optB88-vdW//rev-vdW-DF2 gives CH₃CH(CH₃)NH₂* → CH₃CH(CH₃)NH* + H* on Al/Cu-terminated θ-CuAl₂(101) (remark: not checked against measurements) a reaction energy (each species adsorbed separately) of -0.30 eV.

r²SCAN predicts that Mg_Ga-Fᵢ in wurtzite GaN (charge 0, Cs symmetry, local vibrational mode: the 6th highest of 6, in a phonon gap) (remark: its lab check passed, but had no case like this) has a harmonic wavenumber of 379 cm-1 and a harmonic wavenumber (²⁶Mg in place of ²⁴Mg at the defect's Mg) of 373 cm-1.

r²SCAN gives the 84 O atoms in a-Ga-Zn-O (cation ratio Ga:Zn = 1:2) (quenched structure 3, no defects) (remark: not checked against measurements; a learned potential made the glass) a mean initial-state O 1s binding-energy shift (of the 10 bonded to 4 Zn, relative to the mean of all) of -0.12 eV.

r²SCAN+rVV10 gives the reaction O-H* + WF6 → O-WF5* + HF (first ligand exchange) on hydroxylated hexagonal La₂O₃(0001) (10.0 OH nm⁻²) (slab model with a 1.20 nm² lateral cell) (remark: other bonds change too) a zero-point correction to the transition-state energy (relative to the separated reactants) of 0.02 eV and a zero-point correction to the reaction energy (from the separated reactants to the separated products) of 0.01 eV.